r2SCAN+rVV10 predicts that interstitial C in CsSmSiS4 in P212121 (remark: with the framework broken) has a binding energy E$_{b}$ of one inserted C atom of -3.68 eV. r2SCAN meta-GGA gives a C interstitial in N$_{4}$Ta$_{2}$Y in Cmcm a binding energy E$_{b}$ of one inserted C atom of -2.56 eV, a ΔV$_{rel}$(C_i) of 7.5 Å^3 and a change in total magnetic moment of the cell on adding one C atom of 0.00 μB. r2SCAN meta-GGA predicts that interstitial C in MAX-phase CGaMo$_{2}$ has a binding energy E$_{b}$ of one inserted C atom of -1.26 eV, a ΔV$_{rel}$(C_i) of 6.0 Å^3 and a change in total magnetic moment of the cell on adding one C atom of 0.00 μB. r2SCAN meta-GGA gives interstitial C in UZrC2 in R-3m a binding energy E$_{b}$ of one inserted C atom of -1.60 eV, a ΔV$_{rel}$(C_i) of 8.5 Å^3 and a change in total magnetic moment of the cell on adding one C atom of 1.79 μB. r2SCAN+rVV10 predicts that a C interstitial in As$_{8}$Pr$_{3}$Th$_{5}$ in R-3m (remark: sensitive to the k-mesh) has a binding energy E$_{b}$ of one inserted C atom of -1.77 eV. r2SCAN meta-GGA predicts that a C interstitial in CaLu$_{2}$O$_{4}$ in Pnma has a binding energy E$_{b}$ of one inserted C atom of -5.15 eV, a ΔV$_{rel}$(C_i) of 17.6 Å^3 and a change in total magnetic moment of the cell on adding one C atom of 2 μB. r2SCAN meta-GGA gives interstitial C in Ca3Ga2Sn2 in Immm a binding energy E$_{b}$ of one inserted C atom of -2.20 eV, a ΔV$_{rel}$(C_i) of 3.9 Å^3 and a change in total magnetic moment of the cell on adding one C atom of 0.00 μB. r2SCAN meta-GGA predicts that a C interstitial in Si$_{3}$Y$_{4}$Zn in Pmm2 has a binding energy E$_{b}$ of one inserted C atom of -0.66 eV, a ΔV$_{rel}$(C_i) of 7.8 Å^3 and a change in total magnetic moment of the cell on adding one C atom of 1.49 μB.